Calculated properties

We ran DFT-r2SCAN on ZnGeTeO6 (space group P321) and found that its high-frequency dielectric constant ε∞ (r2SCAN) is 4.06. We ran DFT-HSE06 on Ti7Hf3O20 (space group P2/c) and found that its electronic part of the relative permittivity (εel) is 5.29, its wavenumber of the lowest optical phonon at the Γ point is 48 cm-1 and its maximum phonon frequency ω_max at Γ (with NAC) is 873 cm-1.